Task: estimate the HSE06 on r2SCAN geometries result for a Zn atom (bonded to 4 O; 3.22 Å from the defect) at an O vacancy holding two H (charge +2; as one H on metal and a hydroxyl; the missing O was bonded to 1 In and 3 Zn; nearest metals Zn at 2.0 Å, Zn at 2.0 Å, In at 2.1 Å, Zn at 2.4 Å and Zn at 3.6 Å) in amorphous InGaZnO_x (In/Ga/Zn molar ratio 1/1/2) (remark: such values missed their lab check; a learned potential made the glass).
Answer: ⁶⁷Zn NQCC (C_Q) -19.2 MHz

Task: estimate the LAK on r2SCAN geometries result for a Zn atom (bonded to 4 O; 3.50 Å from the defect) at an O vacancy holding one H (charge -1; as H on metal; the missing O was bonded to 1 In and 3 Zn; nearest metals Zn at 1.5 Å, Zn at 2.0 Å, Zn at 2.1 Å, In at 2.1 Å and In at 3.5 Å) in amorphous In-Zn-O with In:Zn = 1:3 (remark: such values missed their lab check; a learned potential made the glass; it may ionize in a larger cell; metals trap two of the electrons, and in HSE06 such forms are almost never as stable as charge +1).
Answer: ⁶⁷Zn NQCC (C_Q) 28.3 MHz